{"formula": "LiCo4AlO8", "sg": "F-43m, No. 216", "case": "temperature: 300, grain: 20, mass of: Li, mass: 28.0", "xc": "Boltzmann equation in r²SCAN+U, with Li's mass set to 28", "share of the lattice thermal conductivity that is tunnelling between modes at 300 K by the Boltzmann equation in r2SCAN+U, with one element's mass changed [%]": 1.00, "share of the heat-carrying phonons' scattering that is by four-phonon collisions at 300 K by the Boltzmann equation in r2SCAN+U, with one element's mass changed [%]": 3.0, "free path beyond which half of the heat is carried at 300 K by the Boltzmann equation in r2SCAN+U, with one element's mass changed [nm]": 230.4, "lattice thermal conductivity along a at 300 K by the Boltzmann equation in r2SCAN+U, with one element's mass changed [W/(m K)]": 66.34, "lattice thermal conductivity along b at 300 K by the Boltzmann equation in r2SCAN+U, with one element's mass changed [W/(m K)]": 66.34, "lattice thermal conductivity along c at 300 K by the Boltzmann equation in r2SCAN+U, with one element's mass changed [W/(m K)]": 66.34}